Calculated properties

Compound & Space group & System & Theory & Remark & Hole conductivity effective mass (directional harmonic mean) [m0] \\
\hline
GeSi$_3$O$_8$ & P$\bar{4}$ & biaxially strained by +1.6% in the (001) plane & GGA-PBE & doubtful & 4.593 \\